First-principles data

crystal, symmetry, theory, remark, result
tetragonal calcium strontium hafnium oxide (CaSrHf2O6), P4/mmm, SevenNet-l3i5 (machine-learned potential), without LO-TO splitting, maximum zone-center phonon frequency (no LO-TO splitting) 827 cm⁻¹
orthorhombic lead manganese chloride (PbMnCl6), Pmma, HSE03, "doubtful: the step to a band edge, which was taken from another method's bands, may not hold here", calculated band gap 0.00 eV